{"formula": "CuInP2Se6", "case": "nanosheet, +2% uniaxial strain along a shortest lattice vector", "xc": "hybrid DFT (HSE06)", "calculated band-gap energy [eV]": 1.55}